DFT results

With one-shot HSE06 on r²SCAN+rVV10 orbitals and geometries, we obtain for a free-standing θ-Al2O3(-201) slab (C2/m) with 6 cation layers (indexed on a 11.8 × 2.9 × 5.6 Å cell, 2×1 cell, with 2 HF taken up on each face per 41 Å² cell) (remark: not checked against measurements; sensitive to the arrangement of H) a change in ionization potential relative to the bare film (from the bulk VBM, averaged over both surfaces) of -1.75 eV.
Calculations on an unsupported 6-cation-layer (011) slab cleaved from ferroelectric o-HfO2 (Pca21) (polar axis c, with 1 × (OH⁻ added on the positive face and H⁺ added on the negative face) per 37 Å² cell) with HSE06 on r²SCAN+rVV10 geometries (remark: not checked against measurements; the bare film is only metastable; sensitive to the arrangement of H) yield a change in ionization potential relative to the bare film (from the bulk VBM, averaged over both surfaces) of 0.22 eV.